## reaction AlH(N(CH3)2)2* → AlH(N(CH3)2)* + N(CH3)2* on Al/Co-terminated CoAl(110)
harmonic transition-state theory on RPBE//rev-vdW-DF2 results
log10 of the forward rate constant in s⁻¹ at 200 °C: 8.1
log10 of the forward rate constant in s⁻¹ at 300 °C: 9.1
log10 of the forward rate constant in s⁻¹ at 400 °C: 9.8
common logarithm of the rate constant of the back reaction in s⁻¹ per site, at 300 °C and unit coverages: 8.0
log10 of the reaction probability per incident gas molecule at 300 °C: 0.0

## bcc Mo(110)/Mo(110) interface with 55.2 × 10¹⁴ O atoms/cm² between the two sides, listed from the bottom up, close-packed rows parallel
RPBE results
remark: the same calculation in r2SCAN missed its lab check; an idealized interface; the parted faces rebuild; a lower structure may exist
W_sep at the weakest cut: 0.48 J/m^2

## Cl adatoms on the Si-terminated (011) surface of IrSi (axes b < a < c), 1.57 nm² cell
r2SCAN+rVV10//rev-vdW-DF2 results
remark: not checked against measurements; the surface itself rearranges
average formation energy per adsorbate at a coverage of 11.4 nm⁻², relative to gas-phase Cl2: -1.63 eV

## Ti(CH3)Cl adspecies on the Al termination of Al3Ti(110)
rev-vdW-DF2 results
shortest adsorbate-surface Ti-Ti bond length: 2.60 Å
minimum bond length from adsorbed-species titanium to surface aluminum: 2.72 Å
minimum bond length from adsorbed-species carbon to surface aluminum: 2.22 Å
minimum bond length from adsorbed-species chlorine to surface aluminum: 2.52 Å
length of the Ti–C bond in the adsorbed state: 2.14 Å
length of the longest C-H bond within the adsorbed species: 1.12 Å

## (-122) twin boundary in the monoclinic phase of HfO2
r2SCAN results
remark: not checked against measurements
E_GB: 1.038 J/m^2
V_exc/A: -0.02 Å

## TaN in Fm-3m, randomly placed C atoms on N sites, 5.8 per 100 lattice sites, or 12% of the N sites
r2SCAN on PBEsol geometries results
remark: the perfect host distorts too
approximate Ta share of the projected DOS at the Fermi level: 87 %
approximate N share of the projected DOS at the Fermi level: 12 %
approximate C share of the projected DOS at the Fermi level: 1 %

## interstitial H in amorphous In-Zn oxide (In:Zn = 1:3), Fermi level at the conduction band minimum, against ½H2
HSE06 (relaxed in HSE06) results
remark: a learned potential made the glass; not checked against measurements
sample-to-sample standard deviation of the lowest-energy-site formation energy, charge state +1: 0.23 eV
std. dev. over samples of E_form at the lowest-energy site (charge -1, hydride sites only at charge -1): 0.08 eV

## isolated system of two neutral barium atoms, lowest electronic state found, head-on collision, by centre-of-mass energy
scalar-relativistic ωB97M-V results
remark: not checked against measurements
classical turning point at 1 eV: 3.005 Å
classical turning point at 3 eV: 2.482 Å
classical turning point at 10 eV: 2.102 Å
classical turning point at 30 eV: 1.761 Å
classical turning point at 100 eV: 1.385 Å
classical turning point at 300 eV: 1.045 Å

## CH3CH(CH3)NH2 adsorbed on Rh(111)
r2SCAN+rVV10//rev-vdW-DF2 results
remark: the same calculation in rev-vdW-DF2 missed its lab check on binding energies; the slab's lower magnetic state isn't used
free energy of adsorption with harmonic vibrational contributions at 200 °C and 10 Pa: -0.34 eV
free energy of adsorption with harmonic vibrational contributions at 300 °C and 10 Pa: -0.09 eV
free energy of adsorption with harmonic vibrational contributions at 400 °C and 10 Pa: 0.17 eV

## orthorhombic Ba7Al4Ge9 in Fmm2, r2SCAN structure, axes c < a < b
LAK + Boltzmann transport with a constant relaxation time results
remark: the same calculation in r2SCAN missed its lab check on Hall coefficients for a constant mean free path; so anisotropic that a polycrystal's value can lie far from the mean
ordinary Hall effect (OHE) coefficient in a weak a-axis magnetic field at 295 K (negative for electrons): 9.44 ×10⁻¹⁰ m³/C
ordinary low-field Hall coefficient R_H for B ∥ b at 295 K (negative for electrons): 4.91 ×10⁻¹⁰ m³/C
ordinary Hall coefficient R_0 in the low-field limit (T = 295 K, H ∥ c, negative for electrons): -55.7 ×10⁻¹⁰ m³/C
ordinary R_H at 295 K (low-field limit, directional average, negative if electron-like): -13.8 ×10⁻¹⁰ m³/C

## C in Fd-3m, Sc on C's site
r2SCAN with HSE06 band edges results
remark: this method missed its lab check
lowest stable defect charge state: -1 e

## lone Cu ad-atom directly on NiAl(110), with no layer in between
transition-state theory on rev-vdW-DF2 with r2SCAN+rVV10's prefactor results
remark: the same calculation in r2SCAN+rVV10 missed its lab check on barriers
k_hop per path along the easiest direction (T = 25 °C): 2e+06 s⁻¹
k_hop per path along the easiest direction (T = 100 °C): 3.3e+07 s⁻¹
k_hop per path along the easiest direction (T = 250 °C): 8.3e+08 s⁻¹
k_hop per path along the easiest direction (T = 400 °C): 5e+09 s⁻¹